{"compound": "BaYAgTe3", "space_group": "Cmcm", "method": "r2SCAN+rVV10", "modulus of rigidity [GPa]": 21, "E [GPa]": 53}